Simulation summary

We ran PBEsol (partly with r2SCAN force constants) + T-matrix and Boltzmann transport on a germanium substitutional on carbon in 4H-silicon carbide (P6_3mc, no. 186) (4H polytype, hexagonal C site, neutral charge state, defect concentration 1 × 10²⁰ cm⁻³, T = 300 K, within the RTA) (remark: the same calculation in r2SCAN missed its lab check) and found that its frequency up to which the spectral thermal conductivity integrates to 50% of κ_lat is 2.6 THz and its MFP below which phonons contribute 50% of the lattice thermal conductivity is 1500 nm. When a gadolinium substitutional on aluminum in aluminum nitride (1e20 neutral defects per cm³ at 300 K, in the relaxation time approximation) is calculated with r2SCAN + T-matrix and Boltzmann transport (remark: this method missed its lab check), the frequency up to which the spectral thermal conductivity integrates to 50% of κ_lat is 7.0 THz and the MFP below which phonons contribute 50% of the lattice thermal conductivity is 47 nm. When Re on C's site in C (Fd-3m) (charge -1, no free-carrier scattering, 1e20 defects/cm³, 300 K, relaxation-time approximation) is calculated with r2SCAN + T-matrix and Boltzmann transport (remark: this method missed its lab check on dopants that give free carriers), the frequency up to which the spectral thermal conductivity integrates to 50% of κ_lat is 13 THz and the MFP below which phonons contribute 50% of the lattice thermal conductivity is 130 nm.